First-principles data

PBEsol gives Lu2Ni12P7 in P-6, #174 (+3% (0001) biaxial strain) a strain normal to the (0001) plane of -3.237 %.
PBE+D3(BJ) gives 2H-SnS2 in P-3m1 (-0.8% biaxial strain in the (0001) plane) a strain normal to the (0001) plane of 0.708 %.
PBE gives Ti4CN3 in R-3m, #166 (-4.5% (0001) biaxial strain) a strain normal to the (0001) plane of 2.839 %.
PBEsol gives W4MoN5 in P-6m2 (+0.8% biaxial strain in the (0001) plane) a strain normal to the (0001) plane of -0.669 %.
PBE predicts that NbTa2O6 in P-3m1, #164 (+1.2% (0001) biaxial strain) has a strain normal to the (0001) plane of -1.607 %.
PBE+D3(BJ) gives ordered SnS1.75Se0.25 in P3m1, #156 (+1.2% (0001) biaxial strain) a strain normal to the (0001) plane of -1.156 %.
PBEsol gives Ti6AlSiC4 in P-6m2, #187 (+1% (0001) biaxial strain) a strain normal to the (0001) plane of -0.528 %.
PBEsol predicts that Zr3Mo3Si2 in R32, #155 (-1% (0001) biaxial strain) has a strain normal to the (0001) plane of 0.965 %.
LDA predicts that HfTiTaN3 in P-3m1, #164 (+0.75% (0001) biaxial strain) has a strain normal to the (0001) plane of -0.705 %.
PBEsol predicts that ordered Ga0.5Al0.5N in R-3m, #166 (+1% (0001) biaxial strain) has a strain normal to the (0001) plane of -0.259 %.
PBE predicts that ordered Mg0.125Zn0.875S in P3m1, #156 (+1% (0001) biaxial strain) has a strain normal to the (0001) plane of -0.641 %.
PBE gives Sc3Al2N5 in R-3m (+0.8% biaxial strain in the (0001) plane) a strain normal to the (0001) plane of -0.291 %.
rev-vdW-DF2 predicts that ordered W0.5Mo0.5SeTe in P3m1, #156 (-1% (0001) biaxial strain) has a strain normal to the (0001) plane of 0.493 %.
PBE gives rhombohedral BiFeO3 in R3c (-0.5% biaxial strain in the (0001) plane) a strain normal to the (0001) plane of 0.363 %.
PBE+D3(BJ) gives In3GaSe3S in P3m1 (+3% biaxial strain in the (0001) plane) a strain normal to the (0001) plane of -2.157 %.
PBE predicts that Ga2AlNAs2 in P3m1, #156 (-1.5% (0001) biaxial strain) has a strain normal to the (0001) plane of 0.768 %.
PBE gives Si5Ge3Sn2 in R3m (+1.5% biaxial strain in the (0001) plane) a strain normal to the (0001) plane of -0.611 %.
PBE gives Cr3FeO6 in R3 (-1% biaxial strain in the (0001) plane) a strain normal to the (0001) plane of 1.077 %.
PBE gives GaAlNP in P3m1, #156 (+1.6% (0001) biaxial strain) a strain normal to the (0001) plane of -0.702 %.
PBE gives RuNi in R-3m, #166 (+0.75% (0001) biaxial strain) a strain normal to the (0001) plane of -0.442 %.
PBE+D3(BJ) gives ordered W0.5Mo0.5S2 in P-3m1, #164 (+1% (0001) biaxial strain) a strain normal to the (0001) plane of -0.321 %.
PBE gives MoSiC2 in P3m1, #156 (+2.4% (0001) biaxial strain) a strain normal to the (0001) plane of -1.274 %.
PBE+D3(BJ) predicts that ordered Hf0.5Zr0.5S0.5Se1.5 in P3m1, #156 (+0.75% (0001) biaxial strain) has a strain normal to the (0001) plane of -0.305 %.
PBE predicts that HfTaFe4 in P63mc, #186 (-0.75% (0001) biaxial strain) has a strain normal to the (0001) plane of 0.479 %.
rVV10 predicts that Cd2FeClBr5 in P3m1, #156 (-0.75% (0001) biaxial strain) has a strain normal to the (0001) plane of 0.683 %.
r²SCAN predicts that VNbCN in R3m, #160 (-2.4% (0001) biaxial strain) has a strain normal to the (0001) plane of 1.720 %.
PBE predicts that Ru3Rh in P-6m2 (-1% biaxial strain in the (0001) plane) has a strain normal to the (0001) plane of 0.618 %.
PBE predicts that GeSiCSn in R3m, #160 (-2% (0001) biaxial strain) has a strain normal to the (0001) plane of 0.685 %.
PBE gives hexagonal WSi2 (+2.4% (0001) biaxial strain) a strain normal to the (0001) plane of -1.574 %.
PBEsol gives ZnHgSSe in R3m (+0.5% biaxial strain in the (0001) plane) a strain normal to the (0001) plane of -0.401 %.
PBEsol predicts that WIr3O8 in R-3, #148 (+2.4% (0001) biaxial strain) has a strain normal to the (0001) plane of -3.734 %.
PBEsol gives Ce3TaO6Cl3 in P63/m (+0.8% biaxial strain in the (0001) plane) a strain normal to the (0001) plane of -0.362 %.